DFT results

compound; space group; method; formation enthalpy [eV per atom]
GaSi3C3N; Pm; LDA; -0.4
Fe4PdNi5; Pmmm; r²SCAN; -0.1